Computed values

[r2SCAN meta-GGA] Ho3Tl5 in Cmcm: average volume per atom = 26.1 Å3/atom
[r2SCAN meta-GGA] Mn4FeGe in P-6m2, no. 187: average volume per atom = 13.9 Å3/atom